Simulation summary

With transition-state theory on RPBE//r2SCAN+rVV10, we obtain for the etch step (*Si)2(*SiH)GeH + H2O(g) → (*Si)(*SiH)GeH(OH) + *SiH (H2O breaking the Ge-Si back bond) on Si0.5Ge0.5(100) (2×1) reconstruction with one H on each atom of the dimers (one Ge at the site coordinated before the step to H at 1.54 Å and Si at 2.40, 2.41 and 2.44 Å, 1.22 nm² simulation cell) (remark: r2SCAN+rVV10 missed its lab check on barriers; one random arrangement of the alloy) a log10 of the reaction rate per free site (s⁻¹) from the gas at 1 Torr and 25 °C of -29.3, a log10 of the reaction rate per free site (s⁻¹) from the gas at 1 Torr and 250 °C of -15.7 and a log10 of the reaction rate per free site (s⁻¹) from the gas at 1 Torr and 600 °C of -8.4.
Calculations on Nb substituting for Al in corundum (aluminum(III) oxide) (lowest-energy structure taken separately for each charge) with HSE06 (remark: the supercell may bias an open shell's anisotropy; not checked against measurements) yield a ΔE_f (q = 0) at a hydrostatic volume change ΔV/V_0 = -1.5% of 257 meV, a ΔE_f (q = 0) at a hydrostatic volume change ΔV/V_0 = +1.5% of -249 meV, a change in defect formation energy at -2% biaxial strain in the (001) plane for charge state 0 of 572 meV, a change in defect formation energy at +2% biaxial strain in the (001) plane for charge state 0 of -556 meV, an E_form(ε = -1%) − E_form(ε = 0), uniaxial σ ∥ [100], q = 0, lowest-energy orientation of 98 meV and an E_form(ε = +1%) − E_form(ε = 0), uniaxial σ ∥ [100], q = 0, lowest-energy orientation of -100 meV.
With r2SCAN+rVV10, we obtain for TiI4 adsorbed on Ru(0001), with a full layer of H in fcc hollows (coverage 0.99 per nm², intact) a deformation energy of the substrate of 0.00 eV, a distortion energy of the adsorbate, E_dist,ads of 0.00 eV, an adsorbate-surface interaction energy E_int at the adsorbed geometry of -0.72 eV, a nonlocal vdW term of the adsorption energy of -0.58 eV, a zero-point energy change upon adsorption (ΔZPE) of 0.00 eV and a highest harmonic wavenumber of the adsorbate of 330 1/cm.
Calculations on the reaction N (adatom) + Si (top layer) → N (top layer) + Si (adatom) (an adatom's exchange into the top layer) on clean Si(001)-(2×1) under −1.5% biaxial strain (2.29 nm² surface cell) with transition-state theory on rev-vdW-DF2//r2SCAN+rVV10 (remark: not checked against measurements) yield a common logarithm of the reaction rate constant over the barrier (s⁻¹) at T = 400 °C of 7.6, a common logarithm of the reaction rate constant over the barrier (s⁻¹) at T = 600 °C of 8.8, a common logarithm of the reaction rate constant over the barrier (s⁻¹) at T = 800 °C of 9.6 and a common logarithm of the reaction rate constant over the barrier (s⁻¹) at T = 1000 °C of 10.2.